Computed values

We ran r2SCAN on rhombohedral Sc3As2 [R-3m] and found that its lattice constant a is 3.813 Å, its lattice constant c is 27.20 Å, its density is 4.143 g/cm³ and its mean distance to the nearest neighbour is 2.669 Å.
When Heusler NbCo2Al [Fm-3m] (+4.5% shear strain between [001] and [110]) is calculated with LDA, the magnetic moment is 0.42 μB/atom. Measurements on unstrained NbCo2Al (Fm-3m) find a saturation moment per atom of 0.338 μB (at 4.2 or 5 K).
When orthorhombic TaTiSi2 [Pmn21] is calculated with PET-MAD-S 1.6 (machine-learned potential), the lowest optical phonon at the zone centre (negative if imaginary) is 116.4 cm⁻¹.
When triclinic Na2Au2Ba2TeSe3 [P1] is calculated with r2SCAN, the formation energy is -1.35 eV/atom.
When anatase TiO2 [I41/amd] is calculated with BEEF-vdW, the calculated band gap is 2.09 eV. Measurements on it find a band gap of 3.2 eV (anatase, bulk).
We ran PBEsol0 on ZrTiS4 [P-3m1] (-0.75% biaxial strain in the (0001) plane) and found that its calculated band gap is 1.61 eV.
When rhombohedral Sr3Bi2Se6 [R-3m] is calculated with rev-vdW-DF2, the lowest optical phonon at the zone centre (negative if imaginary) is 25.95 cm⁻¹.
When tetragonal RhPtAl2 [I4/mmm] is calculated with PBEsol, the resistivity times mean free path, ρλ (mean over directions) is 11.26 10⁻¹⁶ Ω m², the resistivity times mean free path, ρλ (in the basal plane) is 17.89 10⁻¹⁶ Ω m², the resistivity times mean free path, ρλ (along c) is 6.466 10⁻¹⁶ Ω m², the Poisson's ratio (Hill average) is 0.317, the longitudinal speed of sound in a polycrystal is 5.529 km/s and the transverse speed of sound in a polycrystal is 2.865 km/s.